First-principles data

rhombohedral Li7USe6 (R3) was studied in r²SCAN, where its magnetic moment per atom equals 0.00 μB per atom.

Within r²SCAN, hexagonal TiMn6Si6 (P6/mmm) is found to have an occupation n_3d per Ti atom of 3.0, a titanium 3d band centre (filled states only, Fermi level at zero) of -2.12 eV, an occupation n_3d per Mn atom of 6.0, a manganese 3d band centre (filled states only, Fermi level at zero) of -2.30 eV, an occupation n_3p per Si atom of 2.9 and a silicon 3p band centre (filled states only, Fermi level at zero) of -4.05 eV.

Within r²SCAN, orthorhombic Mg6Au5In (Immm) is found to have a calculated electronic band gap of 0.00 eV.

triclinic C24H16Cl2CuN2O4 (P-1) was studied in r2SCAN+rVV10, where its elastic tensor component C24 equals -1.0 GPa, its elastic tensor component C25 equals -0.5 GPa, its elastic tensor component C26 equals -28.6 GPa, its elastic tensor component C34 equals 1.2 GPa, its elastic tensor component C35 equals 11.7 GPa and its elastic tensor component C36 equals 3.0 GPa.